Computed values

SrRu2GeN (Cmcm, #63) | DFT (r2SCAN) | absolute value of the nuclear quadrupole coupling constant of ruthenium 97.1 MHz | highest zero-field quadrupole resonance frequency of the Ru nuclei 26.2 MHz | Vzz(Ge) -2.93 ×10²¹ V/m² | η of the EFG at Ge 0.93 | absolute value of the nuclear quadrupole coupling constant of germanium 13.9 MHz | highest zero-field quadrupole resonance frequency of the Ge nuclei 2.15 MHz
Ti2TaTe6 (titanium tantalum telluride) (C2/m, #12) | r2SCAN+rVV10 | absolute value of the nuclear quadrupole coupling constant of tantalum 1357 MHz | highest zero-field quadrupole resonance frequency of the Ta nuclei 288 MHz
WC-type tantalum monoarsenide | DFT (r2SCAN) | absolute value of the nuclear quadrupole coupling constant of arsenic 3.02 MHz | highest zero-field quadrupole resonance frequency of the As nuclei 1.51 MHz
RbIrCl6 (rubidium iridium chloride) (R-3m, #166) | r2SCAN+rVV10 | absolute value of the nuclear quadrupole coupling constant of chlorine 42.8 MHz | highest zero-field quadrupole resonance frequency of the Cl nuclei 21.8 MHz
Rb2OsI2Br4 (Fmmm) | r2SCAN+rVV10 | absolute value of the nuclear quadrupole coupling constant of iodine 928 MHz | highest zero-field quadrupole resonance frequency of the I nuclei 276 MHz
Ag5(AsO4)Se (P4/nmm, #129) | DFT (r2SCAN) | absolute value of the nuclear quadrupole coupling constant of oxygen 6.74 MHz | highest zero-field quadrupole resonance frequency of the O nuclei 2.02 MHz | Vzz(Se) 7.55 ×10²¹ V/m² | η of the EFG at Se 0.00
Cu2ZnF8 (copper zinc fluoride) (P2_1/c, #14) | DFT (r2SCAN) | absolute value of the nuclear quadrupole coupling constant of zinc 5.71 MHz | highest zero-field quadrupole resonance frequency of the Zn nuclei 1.55 MHz
LaMnPdSi2 (lanthanum manganese palladium silicide) (I-4m2, #119) | DFT (r2SCAN) | absolute value of the nuclear quadrupole coupling constant of manganese 0.326 MHz | highest zero-field quadrupole resonance frequency of the Mn nuclei 0.098 MHz | Vzz(Pd) 1.17 ×10²¹ V/m² | η of the EFG at Pd 0.00 | absolute value of the nuclear quadrupole coupling constant of palladium 18.6 MHz | highest zero-field quadrupole resonance frequency of the Pd nuclei 5.58 MHz
C4H11AuBIN2 (P-1) | r2SCAN+rVV10 | absolute value of the nuclear quadrupole coupling constant of iodine 928 MHz | highest zero-field quadrupole resonance frequency of the I nuclei 278 MHz
Sr3Mn2Cu2Sb4 (strontium manganese copper antimonide) (P-3m1, #164) | r2SCAN+rVV10 | absolute value of the nuclear quadrupole coupling constant of copper 42.3 MHz | highest zero-field quadrupole resonance frequency of the Cu nuclei 21.2 MHz
Ti6AuIn intermetallic (Pm-3, #200) | DFT (r2SCAN) | absolute value of the nuclear quadrupole coupling constant of indium 2.14 MHz | highest zero-field quadrupole resonance frequency of the In nuclei 0.343 MHz
PaIBr (C2/m, #12) | r2SCAN+rVV10 | absolute value of the nuclear quadrupole coupling constant of bromine 23.8 MHz | highest zero-field quadrupole resonance frequency of the Br nuclei 12.5 MHz